crystal; system; functional; remark; diffusion cross-section Q⁽¹⁾ at E = 100 eV [Å²]; diffusion cross-section Q⁽¹⁾ at E = 300 eV [Å²]; diffusion cross-section Q⁽¹⁾ at E = 1000 eV [Å²]; diffusion cross-section Q⁽¹⁾ at E = 3000 eV [Å²]
neutral W atom interacting with a neutral Au atom in vacuum; lowest electronic state found, classical scattering by the repulsive part of the potential, by centre-of-mass energy; scalar-relativistic r2SCAN; not checked against measurements; 5.48; 3.68; 2.22; 1.31
an isolated pair of neutral Li and Cr atoms; lowest electronic state found, classical scattering by the repulsive part of the potential, by centre-of-mass energy; scalar-relativistic MP2; "not checked against measurements; less sure, as one determinant describes the pair poorly"; 1.53; 0.740; 0.297; 0.109